Computed values

Task: estimate the a thermal average over PBEsol's bands (fitted to HSE06's, with spin-orbit coupling) result for CdAs2 [I4122, no. 98] (carriers: holes).
Answer: conductivity effective mass of holes from the HSE06 band structure 0.601 mₑ

Q: What does DD-RSH-CAM with spin-orbit coupling give for Mg2CdO3 [P-3m1, no. 164]?
A: The computed bandgap is 5.0 eV.